First-principles data

Pr-doped polar orthorhombic Hf0.5Zr0.5O2 (Pca2₁) with Pr on 6.25% of cation sites and charge-compensating vacancies on 1.56% of O sites (fully relaxed (zero stress), one Hf15Zr15Pr2O63 SQS realization, single ferroelectric domain, Voigt axes 1 ∥ long lattice vector and 3 ∥ P counted from fluorite) was studied in HSE06 (remark: not checked against measurements), where its elastic constant C44 equals 88 GPa, its elastic constant C55 equals 73 GPa and its elastic constant C66 equals 110 GPa.

Within transition-state theory on r2SCAN+rVV10, the etch step (*O)SiF3 + HCl(g) → *OH + SiClF3(g) (HCl breaking the last Si-O back bond; once the site has reacted with 2 HF) on α-cristobalite SiO2(101) with 4.9 NH2 per nm² (1.63 nm² cell) (remark: this method missed its lab check on barriers; a higher saddle may lie on the way; a proton is already shared or passed in the adsorbed state; the surface is metastable, as it has a lower form) is found to have a log10(k/s⁻¹) for barrier crossing from the adsorbed state at 25 °C of -15.8, a log10(k/s⁻¹) for barrier crossing from the adsorbed state at 250 °C of -3.5 and a log10(k/s⁻¹) for barrier crossing from the adsorbed state at 600 °C of 3.1.